Compound & Symmetry & System & Functional & Remark & Result \\
\hline
reaction [Pt(NH$_{2}$OH)(H$_{2}$O)$_{3}$]²⁺ ⇌ [Pt(NH$_{2}$OH)(OH)(H$_{2}$O)$_{2}$]⁺ + H⁺ in aqueous solution & - & ligand, in any protonation state: hydroxylamine & ωB97M-V/SMD//B3LYP-D4 with 12 explicit outer waters & this method missed its lab check; the method's mean absolute error on like measurements is 1.6 log units & pKa at 25 °C 0.5; standard Gibbs energy of reaction at 25 °C 2.6 kJ/mol \\
the reaction CH3CH(CH3)OH* → CH3C(CH3)OH* + H* on Rh(111) precovered with 1.9 (Cp) per nm² & - & 1.57 nm² cell & harmonic transition-state theory on RPBE//rev-vdW-DF2 & may be too fast, as any rise to the separated fragments isn't counted; the reactant is unbound in this method, so this means little & log10 of the forward rate constant in s⁻¹ (200 °C) 3.7; log10 of the forward rate constant in s⁻¹ (300 °C) 5.3; log10 of the forward rate constant in s⁻¹ (400 °C) 6.5 \\
Al1 C1 V2 & P6$_{3}$/mmc, hexagonal & vacancy-mediated migration of lithium, substituting for Al, as a complex with a vacant Al site & r²SCAN & this method missed its lab check & activation energy of diffusion at a fixed vacancy concentration 1.01 eV \\
In$_{2}$O$_{3}$ (cubic, Ia-3) with a substitutional Se content of 9.5×10²⁰/cm³ (2.08% of O lattice sites) & - & periodic array of neutral dopants, at the undoped r2SCAN lattice, site symmetry 1 & r²SCAN & not checked against measurements & mean nearest-neighbor distance of Se 2.492 Å; shortest nearest-neighbor distance of Se 2.412 Å; longest nearest-neighbor distance of Se 2.567 Å; displacement of Se from the lattice site 0.30 Å; mean nearest-neighbor distance of the replaced atom in the undoped host 2.188 Å \\
amorphous indium zinc oxide with an atomic In:Zn ratio of 2:1 & - & O atom (neighbours Zn at 2.02 Å (which has 4 O), In at 2.10 Å (5 O), In at 2.14 Å (4 O), In at 2.19 Å (6 O)), defect-free, melt-quenched sample 6 & LAK ΔSCF on r2SCAN geometries & not checked against measurements; a learned potential made the glass & core-level O 1s binding-energy shift (relative to its element's mean in the defect-free film) 0.47 eV \\
C1 Si1 & F$\bar{4}$3m, cubic & stretched equally in all directions within (111), thickness unconstrained & r²SCAN & - & stiffness of the softest long-wavelength acoustic wave (at 16% biaxial strain) 60.7 GPa \\
NbAl3 & I4/mmm & Mn migration by the vacancy mechanism, on Al's site, paired with a vacancy of Al & r²SCAN & this method missed its lab check & activation energy of diffusion at a fixed vacancy concentration 1.27 eV \\
in-plane S diffusion at the Ir(111)/TiN(111) coincidence interface (N-terminated TiN) & - & periodic interface cell with 16:13 surface cells, 13.9° between the lattices, TiN strain 0.8% × 0.8% & r²SCAN & this method missed its lab check; an idealized interface & segregation energy from its most stable site in bulk Ir (negative if bound) -2.58 eV \\
atomic I adsorbed on Ru(0001) precovered with 1.9 (Cp) per nm² & - & 1.59 nm² cell & r2SCAN+rVV10//rev-vdW-DF2 & the same calculation in rev-vdW-DF2 missed its lab check on clean surfaces; the clean surface's cell may differ in width & change in adsorption energy from the clean surface (positive if weaker) 0.16 eV \\
ordered Mg$_{0.75}$Cd$_{0.25}$Te & P$\bar{4}$3m, cubic & N$_{i}$, ordered alloy, chemical potentials referenced to the elemental phases & HSE06 & a lower state may be missing; not checked against measurements & formation energy with Fermi level in mid gap 3.10 eV; most stable charge with Fermi level in mid gap -1 e; formation energy with Fermi level at valence band top (charge +2) 2.40 eV; formation energy with Fermi level at valence band top (charge +1) 2.54 eV; formation energy with Fermi level at valence band top (charge 0) 3.18 eV; formation energy with Fermi level at valence band top (charge -1) 4.48 eV \\
N2 O1 Si2 & Cmc2$_{1}$, orthorhombic & Al$_{Si}$–Al$_{Si}$, charge 0, spin 1, about C1 symmetry, nucleus: Si with 1 O at 1.61 Å and 3 N at 1.67 to 1.77 Å, 3.38 Å from the atom with the most spin & DD-PBE0 on HSE06 geometries & - & net spin on the atom (in its Voronoi cell) -0.008 electrons \\
(001)-oriented tetragonal PbTiO$_{3}$ film (P4mm) sandwiched between shorted oxygen-terminated IrO$_{2}$(110) electrodes & - & 11 cation planes thick, ending in PbO, rutile IrO2 strained to fit the film, single domain & TASK on r2SCAN+rVV10 geometries & the same calculation in r2SCAN+rVV10 missed its lab check; an electrode reconstructed; an interface reacted; includes any change in the interface's bonding & change in the electron barrier on polarization switching (pointing away from the electrode minus toward it) 0.53 eV \\
OSG (SiCOH) with one methyl group per three Si atoms (modeled as Si$_{30}$C$_{10}$O$_{55}$H$_{30}$) & - & reaction Si-CH3 + HBr → Si-Br + CH4 of one molecule with one Si-CH3 bond, one bond chosen for a low TS, 1.83 Å long, coordination 3 O + 1 C at the attacked Si and 3 H + 1 Si at the leaving C, angles to the bond at that C 110°, 110°, 112° & PBE0-D3(BJ) on r2SCAN+rVV10 geometries & barely checked against measurements; the glass is a bond-switching model; probably about 0.2 eV too low, to judge by coupled cluster on molecules & transition-state energy (relative to the free gas and the empty glass) 1.45 eV; activation barrier (from the molecule's lowest state beside the bond) 1.70 eV \\
amorphous HfOF$_{2}$ & - & reaction Hf* + 4 F* + 4 SiH4(g) → Hf vacancy + HfH4(g) + 4 SiH3F(g) at a top Hf atom (originally bonded to 6 F), A = 1.39 nm² per surface cell & HSE06-D3(BJ)//r2SCAN+rVV10 & r2SCAN+rVV10 missed its lab check on which materials etch; one site of one small amorphous model & overall reaction energy per atom removed 7.36 eV \\
amorphous In-Ga-Zn oxide (In:Ga:Zn = 3:2:1) & - & O atom (neighbours In at 2.10 Å (which has 6 O), Ga at 2.13 Å (5 O), In at 2.17 Å (6 O), In at 2.18 Å (5 O)), defect-free, quenched sample 3, 1 eV broadening, energy scale calibrated to ZnO's measured peak & LAK with a full core hole on r2SCAN geometries & not checked against measurements; a learned potential made the glass & peak cross-section of the O K-edge absorption (1st of 3 peaks) 1.10 Mb; peak cross-section of the O K-edge absorption (2nd of 3 peaks) 0.86 Mb; peak cross-section of the O K-edge absorption (3rd of 3 peaks) 0.77 Mb \\
beta-Si$_{3}$N$_{4}$ & P6$_{3}$/m, hexagonal & Si$_{N}$–Ti$_{Si}$, charge +2, spin 3/2, on the N site with 3 Si at a mean 1.74 Å, about Cs symmetry, nucleus: Si with 4 N at 1.71 to 1.78 Å, 3.09 Å from the atom with the most spin, mean of 2 alike & r2SCAN on HSE06 geometries & the ground state is unsure & net spin on the atom (in its Voronoi cell) 0.010 electrons \\
aqueous oxidation of the Si-Si bond of SiF3-SiH2PH2 (a cluster model of phosphorus-doped silicon) by peracetic acid & - & 1 M etchant, +3 explicit H2O, multi-step oxidation & B3LYP-D4/C-PCM & this method missed its lab check & Gibbs energy rise at 25 °C (between the two points that set ωB97M-V's barrier) 30.0 kJ/mol \\
α-Al2O3 & R-3c & Ga on Al's site next to Si on Al's site, charge 0, spin 1/2, about C3 symmetry, nucleus: O with 4 Al at 1.82 to 2.02 Å, 4.17 Å from the atom with the most spin, mean of 3 alike & r2SCAN on HSE06 geometries & this charge is never the stable one; in a test radical the isotropic part was over 25% off the all-electron value & isotropic ¹⁷O hyperfine coupling a -10.2 MHz; axial ¹⁷O hyperfine coupling b (A∥ = a + 2b) -0.72 MHz \\
freestanding (111)-oriented Hf$_{0.5}$Zr$_{0.5}$O$_{2}$ thin film 6 cation layers thick, cut from the ferroelectric orthorhombic Pca2_1 phase & - & c as polar axis, alternating Hf and Zr planes, 1×2 cell, positive face terminated by 2 OH⁻ and negative face by 2 H⁺, 2 Y for Hf with 1 O vacancy per cell of 91 Å², dopants in the outermost cation layer on the positive side & r2SCAN+rVV10 & not checked against measurements; includes a lasting rearrangement of the host; sensitive to the arrangement of H; the k-mesh can miss a band edge & ionisation energy (polarization's positive face) 6.69 eV; ionisation energy (polarization's negative face) 6.28 eV; electron affinity (polarization's positive face) 2.30 eV; electron affinity (polarization's negative face) 1.89 eV; calculated band gap (counting any surface states) 4.40 eV \\
monoclinic HfO$_{2}$ & P2$_{1}$/c, monoclinic & Si$_{Hf}$–Si$_{Hf}$, ground-state structure at each charge state q & HSE06 & the supercell may bias an open shell's anisotropy; it may have changed its form; not checked against measurements & change in formation energy at -2% biaxial strain in the (001) plane (charge +1, Fermi level at the valence band top) -788 meV \\
As vacancy near the pseudomorphic Al$_{0.25}$Ga$_{0.75}$As/GaAs(001) interface & - & 9.2 Å into the GaAs from interface 1, site bonded to 4 Ga & HSE06 & one site in one model; shallow levels aren't counted; the defect moves or rebonds away from this site & stable charge with the Fermi level at the VBM of GaAs 1 e; stable charge with the Fermi level at the CBM of GaAs -3 e \\
HNMe2 adsorbed on TiN(111), with a full layer of F in the places of the next N & - & associative (non-dissociative) adsorption at 1.08 nm⁻² & vdW-DF2 & not checked against measurements; an idealized termination & adsorption energy (negative if bound) -0.33 eV \\
decomposition of surface-bound Ti(CH$_{3}$)Cl$_{3}$ to surface-bound TiCl$_{3}$ and CH$_{3}$ on aluminum-terminated Al$_{3}$Ti(110) & - & - & rev-vdW-DF2 & this method missed its lab check; the program warned about an electronic state & activation barrier from the adsorbed reactant 0.63 eV; energy of the transition state relative to the gas-phase reactant -1.61 eV \\
amorphous ZrO$_{2}$ film on amorphous Al$_{2}$O$_{3}$ & - & Zr atom (bonded to 6 O at 2.04 to 2.31 Å; 2.5 Å from the defect's centre; 4.1 Å into the amorphous ZrO2 from the interface) at an O vacancy (charge +2; 5.6 Å into the amorphous ZrO2 from the interface) in a stack & HSE06 ΔSCF & atoms' shifts narrowly missed their lab check; one small model of the interface; includes a wider rearrangement of the stack & core-level Zr 3d binding-energy shift (relative to the mean line inside the amorphous ZrO2 without the defect) 0.54 eV \\
amorphous In-Ga oxide (In:Ga = 1:5) & - & O atom (bonded to 3 Ga; 3.09 Å from the defect) at an O vacancy (charge 0; the missing O was bonded to 4 Ga; nearest metals Ga at 1.9 Å, Ga at 1.9 Å, Ga at 2.4 Å, Ga at 2.8 Å and Ga at 3.1 Å) & LAK on r2SCAN geometries & such values missed their lab check; a learned potential made the glass; includes a lasting rearrangement of the glass & quadrupole coupling C_Q of ¹⁷O 5.23 MHz \\
one Cl atom replacing one O atom in amorphous In-Ga-Zn oxide (In:Ga:Zn atomic ratio 5:1:6) & - & O site with Ga–O = 1.82 Å and In–O = 2.13, 2.19 Å before defect formation & DD-PBE0 & a learned potential made the glass; not checked against measurements; one site in one model & Fermi level, counted upwards from the conduction band minimum, at which the ion takes two electrons and parts into a neutral O vacancy and a distant ion (charge +1) 0.39 eV \\
a shorted capacitor of polar (Pca21) Hf0.5Zr0.5O2 (001) between W(110) electrodes & - & 8 cation planes thick, ordered alloy, bcc W strained to fit the film, abrupt single-domain model, polarization counted from cubic fluorite, with 1/2 N added for each outermost cation at its top interface, polarized toward the top interface & TASK on r2SCAN+rVV10 geometries & not checked against measurements & out-of-plane electric field in the film (negative if it opposes the polarization) 2.5 MV/cm \\
reaction Ni(CH2CHCH2)(Cp)* + H* → Ni(Cp)* + CH3CHCH2* on Ni(111) & - & - & rev-vdW-DF2 & this method missed its lab check; the program warned about an electronic state; the path may rise further; only an estimate, as no saddle converged & activation barrier from the separately adsorbed reactants 0.88 eV \\
Ga1 N1 & - & Ca$_{Ga}$–Si$_{Ga}$, ground-state structure at each charge state q & HSEsol & not checked against measurements & relaxation volume (charge 0) 5.2 Å³; slope of the formation energy with tensile biaxial strain in the (001) plane (charge 0) -160 meV/%; slope of the formation energy with tensile strain under uniaxial stress along [100] (charge 0, minimum over orientations) -81 meV/%; slope of the formation energy with tensile strain under uniaxial stress along [100] (charge 0, maximum over orientations) -40 meV/% \\
ordered Hf$_{0.5}$Zr$_{0.5}$O$_{2}$ & Pc, monoclinic & Al$_{Zr}$–Ti$_{Hf}$, polar orthorhombic phase, Hf and Zr in alternate (001) planes, charge 0, spin 1/2, about C1 symmetry, nucleus: Ti with 7 O at 1.89 to 2.60 Å, part of the defect, 3.21 Å from the atom with the most spin & DD-PBE0 on HSE06 geometries & a lower, rearranged state exists & net spin on the atom (in its Voronoi cell) -0.004 electrons \\
Cu & Fm$\bar{3}$m, cubic & pair of substitutional Zr and S atoms on the Cu sublattice, 108-site cell, d$_{pair}$ = 4.57 Å, site-to-site distance 4.37 Å, 2 host neighbors in common & r²SCAN & - & shortest S-Cu distance 2.44 Å; displacement of S off the lattice site 0.17 Å \\
cubic BN & - & Cr$_{B}$, charge +1, spin 1, about Td symmetry, nucleus: B with 4 N at 1.55 to 1.57 Å, 4.44 Å from the atom with the most spin, mean of 12 alike & DD-PBE0 on HSE06 geometries & - & isotropic ¹¹B hyperfine coupling a 0.16 MHz; axial ¹¹B hyperfine coupling b (A∥ = a + 2b) 0.28 MHz; quadrupole coupling eQVzz/h of ¹¹B -0.17 MHz; net spin on the atom (in its Voronoi cell) 0.000 electrons \\